First-principles data

According to HSE06 hybrid DFT, PdRu8 [I4/mmm] has a density of states N(E) averaged over approximately E<sub>F</sub> ± 0.2 eV of 0.838 states/eV per atom, a shear modulus (VRH average) of 198.8 GPa, a Young's modulus (Voigt–Reuss–Hill average) of 495.0 GPa, a c<sub>11</sub> of 587.5 GPa, a c<sub>12</sub> of 158.1 GPa and a c<sub>13</sub> of 226.5 GPa.
According to r2SCAN meta-GGA, Ta2NbGa2 [P4/mbm] has a density of states N(E) averaged over approximately E<sub>F</sub> ± 0.2 eV of 0.316 states/eV per atom, a shear modulus (VRH average) of 113.9 GPa, a Young's modulus (Voigt–Reuss–Hill average) of 285.5 GPa, a c<sub>11</sub> of 329.9 GPa, a c<sub>12</sub> of 126.3 GPa and a c<sub>13</sub> of 133.3 GPa.
According to r2SCAN meta-GGA, CrNi6As [P4/mmm] (remark: doubtful) has a density of states N(E) averaged over approximately E<sub>F</sub> ± 0.2 eV of 1.009 states/eV per atom and a spin polarization ratio near the Fermi energy of 10.20 %.
At the PBEsol+D3(BJ)+SOC level, BaMgAgGa [R3m] (at 6 GPa) shows a density of states N(E) averaged over approximately E<sub>F</sub> ± 0.2 eV of 0.599 states/eV per atom and an avg. Fermi velocity v<sub>F</sub> of 3.615 10⁵ m/s.
According to WC, rhombohedral NiFe [R-3m] has a density of states N(E) averaged over approximately E<sub>F</sub> ± 0.2 eV of 0.944 states/eV per atom, an avg. Fermi velocity v<sub>F</sub> of 3.424 10⁵ m/s, a spin polarization ratio near the Fermi energy of -41.11 % and a largest atomic spin magnetic moment of 2.395 μ_B. In experiments on Fe0.5Ni0.5 (alloy, Fm-3m), the ordered moment is 2.54 μB (single crystal, for Fe, 300 K, disordered, neutron scattering).
At the DFT-LDA level, Al2MoC2 [P-6m2] shows a density of states N(E) averaged over approximately E<sub>F</sub> ± 0.2 eV of 0.410 states/eV per atom.
At the MVS level, tetragonal InCdN [P4/nmm] shows a density of states N(E) averaged over approximately E<sub>F</sub> ± 0.2 eV of 0.128 states/eV per atom.
At the WC level, orthorhombic W<sub>2</sub>MoGe [Ama2] shows a density of states N(E) averaged over approximately E<sub>F</sub> ± 0.2 eV of 0.479 states/eV per atom.